DFT results

| crystal | space group | case | method | remark | result |
|---|---|---|---|---|---|
| Co5Ni2Ge4 | P3m1 | neutral Ge-on-Co antisite (next to 1 Co, 6 Ge and 4 Ni), 33-atom cell, from the pure elements | SevenNet-l3i5 (machine-learned potential) | - | energy of formation -0.58 eV |
| Sc$_4$Pt$_2$CuZn | R-3m | (11-20) surface plane, 11.5 Å film | DFT-PBEsol | - | surface energy per unit area 1.38 J/m² |
| SrPd$_4$Ag | F-43m | $\mathrm{V_{Ag}}$ (q = 0), 24-atom cell, from the pure elements | DFT-HSE06 | doubtful: it includes the strain energy of another functional's geometry | energy of formation 0.71 eV |
| NbVMo3 | Cmcm | - | PET-MAD-S 1.6 (machine-learned potential) | - | min. optical phonon freq. at Γ (imag. as negative) 100.8 cm^-1 |